DFT results

r2SCAN+rVV10 with HSE06 band edges run on Mg₃Se₂S (Cc), Al-on-Mg substitution, 4a position with (x, y, z) = (0.0, 0.24, 0.51) (remark: further charges may be stable) finished: unpaired electrons (charge +1) = 0.00, unpaired electrons (charge 0) = 1
r2SCAN with HSE06 band edges run on TiSi2-type RuAl₂, B-on-Al substitution, optimal growth conditions for forming the defect finished: formation energy with Fermi level in mid gap = 1.43 eV
HSE06 run on tetragonal PTO, Tb-on-Pb substitution (remark: further charges may be stable) finished: zero phonon line (hole capture at charge 0) = 2.86 eV, relaxation energy (hole capture at charge 0) = 0.78 eV, mean phonon energy (hole capture at charge 0) = 80 meV, lower bound on the Huang Rhys factor (hole capture at charge 0) = 9.8, classical barrier to nonradiative capture (hole capture at charge 0) = 1.38 eV, emission peak if radiative (hole capture at charge 0) = 2.08 eV
r2SCAN+rVV10 run on Bi₃PS₃(1 0 1̄) surface (P2₁/m), terminated by S over S and Bi finished: empty surface states below conduction bottom = 0.16 eV, tensile surface stress averaged over directions = 0.4 N/m
r2SCAN with HSE06 band edges run on MgGa₄O₇ (magnesium gallium oxide) (C2/c), native Mg interstitial, optimal growth conditions for forming the defect (remark: further charges may be stable) finished: formation energy with Fermi level at valence band top (charge +2) = -5.50 eV, formation energy with Fermi level at valence band top (charge +1) = -1.15 eV, formation energy with Fermi level at valence band top (charge 0) = 3.32 eV
r2SCAN with HSE06 band edges run on K₂CdO₂ (potassium cadmium oxide) (Pbcn), missing O atom (remark: further charges may be stable) finished: zero phonon line (hole capture at charge 0) = 1.68 eV, relaxation energy (hole capture at charge 0) = 0.68 eV, mean phonon energy (hole capture at charge 0) = 35 meV, lower bound on the Huang Rhys factor (hole capture at charge 0) = 19.4, classical barrier to nonradiative capture (hole capture at charge 0) = 0.36 eV, emission peak if radiative (hole capture at charge 0) = 1.00 eV
PBE0 run on rutile stannic oxide, In–Al defect pair (In_Sn–Al_Sn) (remark: the host may rearrange around Al_Sn–In_Sn(+1)) finished: binding energy (positive if they attract) (Al_Sn(+1) + In_Sn(0) → Al_Sn–In_Sn(+1)) = 1.08 eV
r2SCAN+rVV10 with HSE06 band edges run on Rb₃Pr₃P₄S₁₆ (P1̄), native Rb interstitial, optimal growth conditions for forming the defect (remark: further charges may be stable) finished: formation energy with Fermi level at valence band top (charge +1) = -1.10 eV
r²SCAN run on CaGaN (calcium gallium nitride) (P4/nmm), (0 0 1) facet, terminated by Ca over N finished: tensile surface stress averaged over directions = 2.4 N/m
HSE06 run on C20H24N2O14Rb2 (P-1), (1-11) surface, ending in H (out of HO2) over half a plane of H, HO, HO, 2 O (out of HO2) and H, from the bulk band edges finished: ionization potential = 5.99 eV
HSE06 run on Al₇BN₈ (Cm), P interstitial finished: zero phonon line (hole capture at charge 0) = 3.04 eV, relaxation energy (hole capture at charge 0) = 1.52 eV, mean phonon energy (hole capture at charge 0) = 59 meV, lower bound on the Huang Rhys factor (hole capture at charge 0) = 25.6, classical barrier to nonradiative capture (hole capture at charge 0) = 0.38 eV, emission peak if radiative (hole capture at charge 0) = 1.52 eV
r2SCAN with HSE06 band edges run on pyrochlore yttrium pyrogermanate, native Y interstitial (remark: further charges may be stable) finished: unpaired electrons (charge +3) = 0.00, unpaired electrons (charge +2) = 1, unpaired electrons (charge +1) = 0.00